Within r2SCAN, lithium replacing indium ($\mathrm{Li_{In}}$) in zinc-blende InP in F$\bar{4}$3m (charge -2) (remark: such values missed their lab check, which had only other elements; one k-point can split like atoms by about 0.3 eV) is found to have an initial-state E$_{B}$(defective) − E$_{B}$(pristine) for P 2p, averaged over 4 atoms 2.4 Å from the defect center of -1.08 eV and an initial-state E$_{B}$(defective) − E$_{B}$(pristine) for In 3d, averaged over 11 atoms 4.1 Å from the defect center of -0.57 eV.
Tantalum replacing gallium ($\mathrm{Ta_{Ga}}$) in zinc-blende GaP in F$\bar{4}$3m (charge +2) was studied in r2SCAN (remark: such values missed their lab check, which had only other elements; one k-point can split like atoms by about 0.3 eV), where its initial-state E$_{B}$(defective) − E$_{B}$(pristine) for P 2p, averaged over 4 atoms 2.4 Å from the defect center equals 0.68 eV and its initial-state E$_{B}$(defective) − E$_{B}$(pristine) for Ga 2p, averaged over 12 atoms 3.9 Å from the defect center equals 0.70 eV.